Calculations on Pd6PH2 in P4/mmm with r2SCAN yield a bulk modulus B_0 of 177 GPa.
Calculations on TlPbZrNbO6 in R3m with r2SCAN yield a bulk modulus B_0 of 126 GPa.